Relaxed structures from a DFT study of an O vacancy holding one H in amorphous In-Al-Zn oxide (In:Al:Zn = 3:1:2)

They can include metastable forms and reference structures, such as a clean host or a free molecule. Learned potentials proposed many of the starting structures, and made any amorphous part.

A periodic cell (Al11In33O88Zn22), relaxed in r2SCAN:
154
Lattice="12.4823 0 0 0 12.4823 0 0 0 12.4823" pbc="T T T"
O 0.623 0.644 0.042
O 9.719 1.315 0.027
O 0.147 3.191 0.071
Al 7.33 8.695 0.228
O 2.058 5.508 0.265
O 0.918 8.849 0.329
In 4.223 9.869 0.339
In 12.241 5.201 0.484
O 7.041 6.994 0.45
In 0.754 11.049 0.503
O 2.921 2.372 0.616
O 11.024 11.232 0.628
In 8.995 6.034 0.696
Al 1.194 2.049 0.921
Zn 10.816 9.02 0.895
O 6.201 9.861 0.915
O 2.998 11.465 0.892
O 7.31 1.835 1.01
Zn 9.017 3.002 0.963
Zn 6.425 3.725 0.95
O 11.073 6.925 0.985
In 2.354 7.508 1.109
O 8.783 9.015 1.156
Al 10.046 0.091 1.32
O 10.395 4.314 1.288
In 4.519 0.939 1.418
In 3.468 4.346 1.566
O 5.075 2.938 2.138
Zn 7.108 10.977 2.149
O 3.337 9.095 2.321
O 10.795 1.253 2.408
O 8.731 11.991 2.378
O 0.269 5.019 2.566
O 3.216 6.309 2.596
O 0.875 2.072 2.657
O 7.929 3.683 2.716
O 0.662 11.15 2.691
O 8.868 6.794 2.769
Al 8.98 8.574 2.845
O 5.966 12.447 2.8
In 11.423 3.351 2.915
O 10.753 8.816 2.995
In 2.725 11.005 3.033
O 3.372 0.567 3.136
In 7.469 1.594 3.091
In 11.186 6.627 3.095
In 12.211 0.455 3.701
O 3.033 3.801 3.725
Zn 3.961 7.893 3.691
O 8.034 9.635 3.899
Zn 12.136 9.827 3.893
Zn 5.061 3.64 3.966
Zn 2.38 1.952 4.088
In 8.108 5.209 4.128
In 1.755 5.457 4.055
O 10.44 4.988 4.192
O 0.393 7.194 4.183
O 5.848 5.268 4.505
In 9.027 11.499 4.528
In 4.859 0.302 4.707
O 6.129 2.129 4.718
O 11.111 11.367 4.667
O 8.565 1.037 4.79
O 11.483 2.39 4.776
O 3.474 10.984 4.971
O 5.236 8.321 5.108
O 2.81 7.094 5.232
O 1.115 0.672 5.265
Zn 7.211 8.477 5.343
O 0.989 9.669 5.337
O 8.171 6.79 5.523
Al 1.247 7.949 5.533
Zn 9.788 2.234 5.684
O 3.604 1.613 5.793
O 8.392 3.767 5.844
O 0.782 4.465 5.77
Zn 11.394 5.005 5.824
In 4.814 6.362 5.949
O 5.901 11.584 6.008
Al 7.065 2.622 6.148
Zn 1.72 11.412 6.091
In 0.419 2.397 6.352
In 4.598 9.995 6.512
Zn 11.213 10.718 6.569
O 9.132 11.234 6.641
Zn 3.915 3.231 6.707
O 10.735 8.842 6.747
O 0.628 7.188 6.996
O 7.043 9.415 7.112
O 5.821 3.255 7.226
O 3.505 5.061 7.17
In 8.313 5.668 7.273
O 10.917 2.003 7.372
Zn 1.585 5.499 7.426
O 10.623 5.829 7.365
O 7.702 1.531 7.462
Al 11.443 7.459 7.503
Zn 9.002 9.33 7.484
In 7.29 11.899 7.465
O 6.119 6.146 7.571
Zn 3.339 0.788 7.717
O 2.035 2.371 7.747
O 2.939 11.327 7.722
O 0.1 11.515 7.656
O 4.456 8.591 8.034
Zn 11.748 0.523 8.487
O 5.196 0.862 8.471
O 8.486 7.487 8.477
O 0.447 4.429 8.643
In 6.444 8.014 8.592
Al 6.223 2.316 8.734
O 8.29 4.199 8.715
In 9.308 2.268 8.826
Zn 1.407 10.611 8.855
In 4.717 5.289 8.991
Al 1.321 3.011 9.223
O 11.384 7.493 9.259
O 9.347 10.127 9.401
O 6.682 11.285 9.38
In 11.232 5.304 9.567
O 1.682 8.883 9.578
O 5.186 3.426 9.745
O 0.319 1.69 9.785
O 2.912 6.223 9.788
O 10.381 0.55 9.885
O 7.517 1.961 10
In 3.629 8.27 9.989
O 5.485 6.936 10.133
In 4.754 12.053 10.071
O 3.086 0.885 10.159
In 9.474 8.013 10.229
O 10.385 3.494 10.277
Al 7.884 10.506 10.335
O 2.303 3.686 10.502
Zn 8.439 4.493 10.571
Zn 1.414 0.297 10.728
O 0.354 11.117 10.721
In 0.215 8.244 10.828
O 4.23 10.208 10.763
In 10.617 11.175 10.916
Al 1.968 5.35 10.953
O 0.276 6.003 11.019
O 9.625 6.093 11.033
O 7.543 8.898 10.958
In 3.988 2.588 11.205
In 11.37 1.972 11.364
O 10.866 9.079 11.432
In 7.569 0.876 11.718
O 8.441 11.492 11.651
O 5.298 0.815 11.871
Zn 5.428 6.408 12.033
O 3.897 7.854 12.208
O 7.939 4.339 12.377
O 4.833 4.573 12.435

A periodic cell (Al11HIn33O87Zn22, charge +1), relaxed in r2SCAN:
154
Lattice="12.4823 0 0 0 12.4823 0 0 0 12.4823" pbc="T T T"
O 0.589 0.641 -0.001
O 9.759 1.307 0.008
O 0.19 3.206 0.021
Al 7.356 8.704 0.232
O 2.151 5.492 0.323
O 0.916 8.905 0.307
In 4.262 9.851 0.405
O 2.945 2.26 0.536
In 12.245 5.195 0.505
O 7.068 7.003 0.459
In 0.738 11.051 0.472
O 11.036 11.217 0.617
In 8.99 6.012 0.679
Al 1.202 2.032 0.859
Zn 9.026 2.989 0.898
Zn 10.811 9.007 0.891
O 6.243 9.877 0.922
O 3.027 11.491 0.86
O 7.34 1.798 1.019
O 11.065 6.917 0.988
Zn 6.471 3.696 1.067
In 2.308 7.584 1.155
O 8.796 9.028 1.177
Al 10.088 0.088 1.309
O 10.389 4.297 1.25
In 4.587 0.867 1.41
In 3.486 4.174 1.405
O 5.053 2.836 2.183
Zn 7.149 10.958 2.187
O 10.87 1.245 2.378
O 3.388 9.146 2.353
O 8.773 11.992 2.372
O 0.932 2.093 2.602
O 0.164 5.015 2.597
O 7.913 3.687 2.683
H 1.883 6.919 2.695
O 0.648 11.181 2.663
O 8.859 6.785 2.776
O 5.995 12.418 2.833
In 11.338 3.336 2.919
Al 8.977 8.568 2.86
O 10.763 8.787 3.004
In 2.697 11.086 2.975
O 3.396 0.556 3.146
In 7.546 1.567 3.095
In 11.089 6.579 3.102
O 3.025 4.187 3.41
In 12.261 0.48 3.73
Zn 12.109 9.857 3.848
Zn 2.388 2.12 3.864
O 8.046 9.647 3.914
Zn 4.96 3.509 4.065
In 8.064 5.184 4.136
In 1.594 5.471 4.103
Zn 3.766 8.641 4.146
O 10.37 4.897 4.204
O 5.822 5.166 4.489
In 9.095 11.512 4.507
In 4.86 0.412 4.697
O 8.723 1.053 4.749
O 6.271 2.06 4.731
O 0.006 6.904 4.652
O 11.166 11.384 4.676
O 11.569 2.349 4.752
O 3.47 10.7 4.902
O 2.716 7.171 5.085
O 3.707 2.204 5.244
O 1.223 0.646 5.28
O 5.241 8.357 5.32
O 0.931 9.604 5.278
Zn 7.226 8.517 5.392
O 8.135 6.796 5.512
Al 1.139 7.906 5.606
Zn 9.854 2.307 5.676
O 0.837 4.43 5.829
Zn 11.471 5.166 5.755
O 8.402 3.774 5.871
In 4.84 6.334 5.879
Zn 1.699 11.344 6.059
O 5.755 11.729 6.117
Al 7.089 2.627 6.179
In 0.494 2.38 6.334
Zn 11.23 10.703 6.562
O 9.164 11.225 6.615
In 4.6 10.087 6.691
Zn 3.879 3.239 6.815
O 10.779 8.839 6.798
O 7.064 9.502 7.144
O 5.798 3.203 7.232
O 3.526 5.141 7.168
O 0.733 7.266 7.187
In 8.351 5.682 7.267
O 10.979 2.013 7.355
O 10.676 5.846 7.37
In 7.331 11.876 7.437
O 7.716 1.513 7.475
Zn 1.635 5.553 7.522
Zn 9.037 9.331 7.502
O 6.13 6.168 7.556
Al 11.489 7.461 7.556
O 0.129 11.488 7.642
O 2.92 11.314 7.682
O 2.195 2.353 7.752
Zn 3.271 0.71 8.117
O 4.494 8.671 8.175
Zn 11.765 0.51 8.448
O 8.496 7.505 8.466
O 5.186 0.866 8.569
In 6.459 8.023 8.601
Al 6.25 2.304 8.749
O 8.305 4.197 8.697
O 0.507 4.417 8.665
In 9.339 2.272 8.8
Zn 1.371 10.549 8.852
In 4.756 5.312 8.984
Al 1.387 3.011 9.218
O 11.398 7.462 9.308
O 9.377 10.12 9.392
O 6.734 11.293 9.373
In 11.271 5.284 9.579
O 1.722 8.882 9.645
O 0.384 1.674 9.728
O 5.222 3.442 9.741
O 2.944 6.203 9.825
O 10.418 0.552 9.861
O 7.557 1.979 10.006
In 3.654 8.245 10.074
O 3.11 0.773 10.182
O 5.515 6.929 10.166
In 9.483 7.989 10.239
In 4.871 11.992 10.169
O 10.413 3.482 10.255
Al 7.921 10.495 10.328
O 2.368 3.655 10.516
Zn 8.428 4.474 10.558
Zn 1.399 0.26 10.709
O 0.34 11.104 10.688
In 0.221 8.23 10.847
O 4.303 10.165 10.835
In 10.628 11.166 10.902
Al 2.022 5.321 11.002
O 9.633 6.064 11.024
O 7.569 8.894 10.959
O 0.333 5.984 11.065
In 4.056 2.521 11.157
In 11.405 1.965 11.322
O 10.865 9.069 11.433
O 8.477 11.484 11.641
In 7.64 0.879 11.709
O 5.357 0.803 11.866
Zn 5.485 6.372 12.046
O 3.896 7.82 12.307
O 7.926 4.324 12.363
O 4.929 4.53 12.45

A periodic cell (Al11HIn33O87Zn22, charge +1), relaxed in HSE06:
154
Lattice="12.4823 0 0 0 12.4823 0 0 0 12.4823" pbc="T T T"
O 0.625 0.622 0.021
O 9.777 1.32 0.004
O 0.187 3.189 0.019
O 4.961 4.579 0.027
Al 7.384 8.718 0.228
O 2.152 5.488 0.33
O 0.922 8.931 0.291
O 7.101 7.021 0.446
In 4.296 9.845 0.415
O 2.949 2.264 0.523
In 12.262 5.179 0.516
In 0.704 11.049 0.472
O 11.031 11.232 0.597
In 9 6.013 0.67
Al 1.208 2.028 0.862
Zn 9.035 3.001 0.895
Zn 10.811 8.972 0.874
O 6.267 9.874 0.929
O 3.155 11.525 0.907
O 7.371 1.809 1.019
O 11.068 6.889 0.985
Zn 6.476 3.703 1.074
In 2.302 7.601 1.151
O 8.817 9.031 1.176
Al 10.097 0.102 1.303
O 10.405 4.292 1.263
In 4.571 0.838 1.417
In 3.495 4.165 1.392
O 5.042 2.8 2.179
Zn 7.161 10.967 2.195
O 3.397 9.13 2.343
O 10.897 1.245 2.368
O 8.796 11.987 2.361
O 0.955 2.083 2.603
O 0.161 4.999 2.602
O 0.687 11.181 2.648
O 7.895 3.699 2.69
H 1.725 6.984 2.658
O 8.866 6.783 2.775
O 6.02 12.442 2.841
In 11.338 3.332 2.926
Al 8.992 8.564 2.852
O 10.777 8.767 2.985
In 2.733 11.068 2.975
In 7.544 1.588 3.092
In 11.076 6.558 3.09
O 3.426 0.524 3.203
O 3.025 4.217 3.381
In 12.277 0.483 3.721
Zn 12.11 9.867 3.808
Zn 2.409 2.107 3.863
O 8.063 9.641 3.905
Zn 4.96 3.52 4.044
In 8.07 5.177 4.146
In 1.584 5.462 4.095
O 10.363 4.885 4.197
Zn 3.72 8.605 4.159
O 5.828 5.16 4.502
In 9.111 11.516 4.485
O 11.172 11.389 4.648
In 4.908 0.47 4.702
O 8.732 1.046 4.711
O 6.297 2.083 4.746
O 11.569 2.34 4.745
O 12.442 6.864 4.662
O 3.399 10.576 4.911
O 2.651 7.15 5.057
O 3.729 2.24 5.238
O 1.214 0.65 5.282
O 5.215 8.316 5.332
O 0.849 9.583 5.3
Zn 7.208 8.508 5.372
O 8.11 6.773 5.522
Al 1.086 7.887 5.593
Zn 9.847 2.291 5.669
Zn 11.47 5.19 5.747
O 0.835 4.413 5.821
O 8.406 3.775 5.88
In 4.873 6.307 5.898
Zn 1.676 11.326 6.052
O 5.694 11.735 6.129
Al 7.091 2.645 6.205
In 0.48 2.375 6.327
Zn 11.251 10.663 6.524
O 9.139 11.225 6.581
In 4.56 10.076 6.679
Zn 3.874 3.247 6.832
O 10.758 8.823 6.81
O 7.059 9.494 7.123
O 3.539 5.156 7.182
O 0.712 7.255 7.181
O 5.796 3.197 7.256
In 8.355 5.691 7.282
O 10.979 2.013 7.354
O 10.668 5.842 7.38
In 7.313 11.866 7.405
O 7.718 1.499 7.469
Zn 1.629 5.544 7.495
Zn 9.027 9.348 7.504
O 6.126 6.162 7.584
Al 11.474 7.453 7.564
O 0.103 11.479 7.642
O 2.895 11.31 7.669
O 2.181 2.349 7.753
Zn 3.26 0.692 8.136
O 4.502 8.707 8.194
Zn 11.753 0.508 8.451
O 8.481 7.512 8.477
O 5.174 0.877 8.603
In 6.449 8.029 8.584
O 8.308 4.198 8.691
O 0.516 4.433 8.678
Al 6.241 2.307 8.771
In 9.333 2.281 8.792
Zn 1.354 10.54 8.847
In 4.753 5.325 9.015
Al 1.382 3.018 9.217
O 11.401 7.456 9.314
O 6.739 11.289 9.345
O 9.387 10.132 9.392
In 11.284 5.293 9.587
O 0.382 1.683 9.735
O 1.726 8.883 9.665
O 5.209 3.449 9.765
O 10.419 0.565 9.87
O 2.963 6.208 9.861
O 7.562 1.982 10.003
In 3.659 8.26 10.083
O 3.111 0.741 10.191
O 10.423 3.491 10.234
O 5.514 6.957 10.166
In 9.484 7.998 10.232
In 4.896 11.988 10.185
Al 7.927 10.511 10.313
O 2.37 3.652 10.514
Zn 8.45 4.488 10.554
Zn 1.386 0.272 10.718
O 0.328 11.116 10.686
In 0.223 8.226 10.844
O 4.316 10.173 10.853
In 10.623 11.173 10.899
Al 2.024 5.318 11.011
O 9.641 6.08 11.016
O 7.596 8.916 10.963
In 4.035 2.477 11.135
O 0.336 5.984 11.082
In 11.398 1.981 11.308
O 10.874 9.07 11.418
O 8.47 11.514 11.614
In 7.646 0.902 11.711
O 5.366 0.814 11.865
Zn 5.49 6.408 12.059
O 3.884 7.836 12.314
O 7.949 4.335 12.363

A periodic cell (Al11In33O88Zn22), relaxed in HSE06:
154
Lattice="12.4823 0 0 0 12.4823 0 0 0 12.4823" pbc="T T T"
O 9.729 1.33 0.033
O 0.629 0.643 0.057
O 0.15 3.189 0.059
Al 7.347 8.708 0.23
O 2.057 5.513 0.26
O 0.909 8.833 0.331
In 4.236 9.872 0.331
O 7.067 7.009 0.436
In 12.249 5.19 0.491
In 0.752 11.043 0.493
O 2.928 2.389 0.608
O 11.03 11.24 0.611
In 9.003 6.036 0.694
Al 1.2 2.053 0.915
Zn 6.434 3.747 0.948
Zn 10.813 9.001 0.888
O 6.206 9.863 0.915
O 2.963 11.416 0.869
O 7.315 1.834 1.022
Zn 9.02 3.009 0.984
O 11.066 6.901 0.988
In 2.366 7.517 1.094
O 8.79 9.022 1.169
Al 10.057 0.095 1.313
O 10.412 4.304 1.305
In 4.564 0.987 1.428
In 3.471 4.362 1.555
O 5.08 2.955 2.134
Zn 7.117 10.995 2.133
O 3.345 9.092 2.318
O 10.807 1.247 2.405
O 8.754 11.974 2.368
O 0.877 2.072 2.647
O 0.267 5.009 2.563
O 3.187 6.313 2.584
O 7.924 3.682 2.735
O 0.671 11.151 2.684
O 8.868 6.786 2.77
Al 8.99 8.564 2.849
O 5.982 12.464 2.81
In 11.433 3.346 2.922
O 10.763 8.792 2.991
In 2.732 11.005 2.998
O 3.397 0.558 3.106
In 7.466 1.608 3.106
In 11.177 6.607 3.088
In 12.217 0.449 3.684
O 3.033 3.808 3.701
Zn 3.94 7.892 3.699
O 8.055 9.622 3.908
Zn 12.14 9.827 3.879
Zn 5.065 3.639 3.963
In 1.748 5.444 4.044
Zn 2.393 1.947 4.059
In 8.113 5.2 4.142
O 10.441 4.985 4.194
O 0.359 7.14 4.217
O 5.841 5.264 4.515
In 9.048 11.49 4.503
In 4.855 0.297 4.707
O 6.127 2.122 4.733
O 11.121 11.364 4.655
O 8.568 1.012 4.769
O 11.477 2.38 4.769
O 3.473 10.979 4.934
O 5.211 8.308 5.131
O 1.109 0.675 5.244
O 2.793 7.067 5.228
Zn 7.196 8.47 5.338
O 0.99 9.638 5.322
O 8.15 6.768 5.534
Al 1.231 7.922 5.531
Zn 9.777 2.221 5.674
O 3.602 1.61 5.785
O 8.382 3.752 5.846
O 0.782 4.443 5.765
Zn 11.406 5.031 5.82
In 4.809 6.343 5.949
Zn 1.704 11.4 6.057
O 5.845 11.594 6.058
Al 7.056 2.617 6.167
In 0.408 2.382 6.336
In 4.555 10.001 6.507
Zn 11.2 10.716 6.564
O 9.123 11.227 6.614
Zn 3.913 3.215 6.733
O 10.738 8.838 6.769
O 0.627 7.184 7.008
O 7.061 9.408 7.108
O 5.818 3.243 7.245
O 3.511 5.056 7.183
In 8.31 5.675 7.286
O 10.913 2.002 7.37
Zn 1.583 5.486 7.413
O 10.624 5.835 7.37
In 7.299 11.88 7.446
O 7.7 1.512 7.464
Al 11.444 7.456 7.515
Zn 9.006 9.327 7.496
O 6.099 6.148 7.577
Zn 3.335 0.765 7.711
O 2.007 2.356 7.742
O 2.908 11.313 7.681
O 0.075 11.516 7.657
O 4.459 8.631 8.048
Zn 11.739 0.53 8.498
O 5.169 0.883 8.51
O 8.469 7.483 8.496
In 6.432 8.017 8.567
O 8.297 4.203 8.71
O 0.45 4.442 8.656
Al 6.212 2.319 8.755
In 9.301 2.277 8.817
Zn 1.382 10.6 8.841
In 4.71 5.301 9.006
Al 1.308 3.015 9.216
O 11.384 7.487 9.269
O 9.357 10.138 9.408
O 6.702 11.307 9.368
In 11.24 5.311 9.571
O 1.684 8.894 9.613
O 0.313 1.7 9.794
O 5.179 3.442 9.765
O 2.923 6.231 9.811
O 10.379 0.56 9.901
O 7.52 1.974 10.004
In 3.632 8.285 9.989
O 5.481 6.961 10.12
In 4.778 12.061 10.094
O 3.088 0.858 10.182
In 9.472 8.019 10.23
O 10.391 3.5 10.259
Al 7.893 10.524 10.331
O 2.304 3.686 10.487
Zn 8.464 4.502 10.572
Zn 1.4 0.313 10.746
O 0.344 11.13 10.721
In 0.213 8.234 10.836
O 4.265 10.216 10.763
In 10.622 11.178 10.918
Al 1.964 5.348 10.951
O 0.273 6 11.029
O 9.632 6.104 11.03
O 7.57 8.921 10.969
In 3.963 2.564 11.183
In 11.362 1.987 11.36
O 10.871 9.078 11.423
O 8.437 11.52 11.642
In 7.589 0.903 11.723
O 5.302 0.832 11.886
Zn 5.438 6.437 12.029
O 3.896 7.876 12.202
O 7.963 4.345 12.385
O 4.852 4.615 12.469

A periodic cell (Al11HIn33O87Zn22, net moment 1 μB), relaxed in r2SCAN:
154
Lattice="12.4823 0 0 0 12.4823 0 0 0 12.4823" pbc="T T T"
O 0.631 0.68 0.021
O 9.697 1.374 0.019
O 0.146 3.212 0.09
O 2.088 5.499 0.209
Al 7.324 8.69 0.266
O 0.874 8.989 0.307
In 4.203 9.839 0.395
In 12.293 5.231 0.505
O 7.043 6.988 0.472
In 0.708 11.108 0.467
O 2.916 2.35 0.554
O 10.998 11.29 0.608
In 9.006 6.037 0.684
Al 1.193 2.066 0.934
Zn 10.813 9.046 0.907
O 6.19 9.854 0.94
O 3.058 11.532 0.903
O 7.256 1.842 1.004
Zn 9.029 3.038 0.967
Zn 6.437 3.723 0.983
O 11.091 6.942 0.979
In 2.208 7.568 1.205
O 8.766 9.059 1.198
Al 10.041 0.145 1.305
In 3.479 4.303 1.345
O 10.424 4.353 1.298
In 4.507 0.923 1.409
Zn 7.149 11.034 2.049
O 4.97 2.957 2.144
O 10.841 1.302 2.357
O 3.304 9.118 2.351
O 8.739 12.048 2.381
O 0.332 5.034 2.613
H 3.247 5.532 2.646
O 0.953 2.128 2.686
O 7.899 3.699 2.674
O 0.616 11.226 2.667
O 8.884 6.813 2.761
O 5.974 12.448 2.773
In 11.432 3.375 2.928
Al 8.986 8.593 2.879
O 10.773 8.82 2.985
In 2.663 11.099 2.987
In 7.488 1.596 3.075
In 11.156 6.611 3.071
O 3.398 0.581 3.19
In 12.191 0.498 3.715
Zn 5.051 3.655 3.949
Zn 12.089 9.895 3.872
O 8.073 9.643 3.966
In 8.11 5.226 4.111
Zn 3.813 8.646 4.113
Zn 2.407 1.877 4.245
O 10.402 4.94 4.163
In 1.746 5.288 4.187
O 5.883 5.291 4.415
O 3.124 3.703 4.528
O 0.044 6.893 4.608
In 8.994 11.525 4.561
In 4.925 0.259 4.696
O 6.127 2.126 4.674
O 11.084 11.403 4.674
O 8.584 1.071 4.775
O 11.485 2.354 4.761
O 3.529 10.688 4.864
O 2.718 7.129 4.984
O 0.972 9.612 5.232
O 1.105 0.638 5.282
O 5.24 8.348 5.325
Zn 7.232 8.524 5.424
O 8.189 6.824 5.507
Al 1.158 7.896 5.54
Zn 9.774 2.321 5.665
Zn 11.451 5.289 5.734
O 8.353 3.793 5.825
O 3.663 1.367 5.915
O 0.724 4.472 5.888
In 4.836 6.326 5.866
O 5.937 11.551 6.012
Al 7.016 2.657 6.12
Zn 1.7 11.361 6.067
In 0.367 2.424 6.371
Zn 3.783 3.242 6.509
Zn 11.166 10.794 6.589
In 4.615 10.067 6.697
O 9.121 11.292 6.681
O 10.758 8.912 6.812
O 3.503 5.151 7.123
O 0.731 7.314 7.145
O 5.724 3.243 7.16
O 7.065 9.451 7.192
In 8.345 5.718 7.26
O 7.664 1.58 7.442
O 10.895 2.011 7.364
O 10.661 5.925 7.37
O 6.129 6.167 7.536
Zn 9.011 9.368 7.534
In 7.273 11.942 7.518
Zn 1.621 5.589 7.554
Al 11.495 7.536 7.553
O 0.109 11.534 7.644
O 2.027 2.415 7.711
O 2.928 11.267 7.662
Zn 3.361 0.771 7.773
O 4.474 8.648 8.174
Zn 11.737 0.534 8.49
O 5.242 0.805 8.5
O 8.483 7.504 8.504
In 6.439 8.002 8.624
Al 6.197 2.316 8.674
O 8.306 4.244 8.692
O 0.476 4.499 8.732
In 9.298 2.309 8.805
Zn 1.38 10.593 8.845
In 4.714 5.285 8.921
Al 1.329 3.037 9.202
O 11.377 7.543 9.303
O 9.326 10.162 9.436
O 6.67 11.267 9.414
In 11.218 5.348 9.574
O 1.688 8.918 9.645
O 5.177 3.424 9.684
O 2.879 6.221 9.72
O 0.312 1.726 9.764
O 10.367 0.589 9.886
O 7.508 2.001 9.966
O 3.079 0.845 10.073
O 5.463 6.896 10.146
In 3.611 8.247 10.064
In 4.77 12.021 10.121
O 10.38 3.526 10.264
In 9.463 8.036 10.254
Al 7.867 10.514 10.384
O 2.323 3.676 10.492
Zn 8.422 4.511 10.557
Zn 1.396 0.326 10.688
O 0.309 11.175 10.674
O 4.23 10.191 10.831
Al 1.94 5.353 10.895
In 0.193 8.284 10.86
In 10.593 11.21 10.912
O 0.266 6.042 11.04
O 9.612 6.11 11.034
O 7.541 8.902 11
In 4.005 2.55 11.126
In 11.366 2.018 11.352
O 10.83 9.117 11.456
In 7.566 0.936 11.69
O 8.405 11.533 11.684
O 5.282 0.839 11.848
Zn 5.444 6.399 12.031
O 4.92 4.525 12.348
O 3.834 7.816 12.298
O 7.955 4.34 12.369

A periodic cell (Al11HIn33O87Zn22, net moment 1 μB), relaxed in HSE06:
154
Lattice="12.4823 0 0 0 12.4823 0 0 0 12.4823" pbc="T T T"
O 9.708 1.393 0.02
O 0.686 0.65 0.058
O 0.147 3.191 0.084
O 2.087 5.49 0.201
Al 7.358 8.697 0.264
O 0.856 9.005 0.305
In 4.253 9.84 0.399
O 2.924 2.361 0.543
In 12.321 5.213 0.52
O 7.077 6.999 0.453
In 0.632 11.098 0.465
O 10.974 11.313 0.585
In 9.019 6.035 0.678
Al 1.205 2.062 0.937
Zn 10.821 8.979 0.888
O 3.224 11.57 0.939
O 7.281 1.841 1.012
Zn 9.034 3.047 0.988
Zn 6.446 3.723 0.98
O 11.098 6.907 0.985
O 6.224 9.841 0.958
In 2.214 7.59 1.187
O 8.799 9.042 1.192
Al 10.035 0.16 1.301
In 3.492 4.3 1.318
O 10.449 4.344 1.311
In 4.513 0.914 1.413
O 4.971 2.941 2.133
Zn 7.144 11.032 2.091
O 3.306 9.122 2.336
O 10.856 1.296 2.355
O 8.75 12.041 2.376
O 0.334 5.022 2.629
H 3.251 5.481 2.647
O 0.654 11.229 2.648
O 0.958 2.13 2.685
O 7.894 3.696 2.689
O 8.89 6.803 2.761
O 5.987 12.464 2.8
In 11.439 3.368 2.936
Al 9.003 8.582 2.871
O 10.787 8.796 2.974
In 2.704 11.11 2.958
In 7.472 1.607 3.085
In 11.144 6.585 3.07
O 3.421 0.584 3.217
In 12.207 0.498 3.699
Zn 12.102 9.894 3.84
Zn 5.042 3.653 3.933
O 8.085 9.639 3.945
In 8.11 5.214 4.12
Zn 3.756 8.629 4.122
O 10.395 4.924 4.162
In 1.741 5.266 4.191
Zn 2.412 1.873 4.252
O 5.879 5.282 4.418
O 3.122 3.702 4.547
In 9.022 11.525 4.53
O 12.476 6.872 4.624
O 11.099 11.401 4.647
In 4.932 0.287 4.715
O 6.126 2.133 4.692
O 8.579 1.053 4.755
O 11.481 2.342 4.755
O 3.489 10.652 4.855
O 2.668 7.107 4.963
O 0.938 9.588 5.236
O 1.094 0.643 5.276
O 5.203 8.325 5.33
Zn 7.206 8.515 5.396
O 8.162 6.802 5.512
Al 1.118 7.876 5.531
Zn 9.761 2.306 5.654
Zn 11.446 5.301 5.733
O 8.347 3.784 5.828
O 3.66 1.366 5.937
O 0.715 4.456 5.888
In 4.851 6.306 5.869
Zn 1.688 11.349 6.046
O 5.878 11.556 6.047
Al 7.008 2.664 6.139
In 0.35 2.414 6.364
Zn 3.779 3.243 6.521
Zn 11.171 10.775 6.566
O 9.111 11.284 6.641
In 4.567 10.066 6.686
O 10.752 8.902 6.82
O 3.51 5.163 7.132
O 0.718 7.306 7.144
O 5.721 3.242 7.178
O 7.076 9.436 7.162
In 8.341 5.729 7.271
O 7.657 1.565 7.442
O 10.888 2.015 7.366
O 10.653 5.923 7.38
Zn 1.612 5.575 7.534
O 6.117 6.167 7.545
Zn 9.009 9.368 7.532
In 7.279 11.927 7.487
Al 11.486 7.529 7.558
O 2.899 11.259 7.643
O 0.08 11.536 7.647
O 1.986 2.408 7.714
Zn 3.354 0.757 7.788
O 4.48 8.687 8.188
Zn 11.726 0.541 8.505
O 5.224 0.826 8.539
O 8.466 7.506 8.517
In 6.428 8.009 8.592
Al 6.188 2.323 8.691
O 8.309 4.252 8.685
In 9.289 2.324 8.794
O 0.485 4.523 8.762
Zn 1.357 10.59 8.835
In 4.706 5.301 8.939
Al 1.314 3.042 9.206
O 11.377 7.542 9.305
O 9.332 10.172 9.432
O 6.678 11.27 9.378
In 11.224 5.364 9.585
O 5.168 3.442 9.699
O 2.895 6.233 9.747
O 1.694 8.934 9.677
O 0.304 1.737 9.787
O 10.358 0.609 9.895
O 7.514 2.022 9.966
O 3.077 0.819 10.083
O 5.465 6.925 10.133
In 3.62 8.267 10.069
In 4.793 12.028 10.14
O 10.383 3.542 10.243
In 9.46 8.047 10.248
Al 7.867 10.53 10.365
O 2.329 3.676 10.482
Zn 8.441 4.522 10.556
Zn 1.386 0.338 10.713
O 0.283 11.193 10.675
O 4.263 10.201 10.841
Al 1.934 5.352 10.888
In 0.192 8.282 10.856
In 10.577 11.22 10.906
O 9.617 6.128 11.031
O 7.566 8.927 11.005
In 3.99 2.523 11.102
O 0.264 6.049 11.056
In 11.345 2.044 11.341
O 10.837 9.12 11.441
O 8.394 11.567 11.65
In 7.572 0.965 11.689
O 5.299 0.866 11.84
Zn 5.461 6.425 12.024
O 3.835 7.842 12.293
O 7.981 4.345 12.377
O 4.95 4.561 12.374
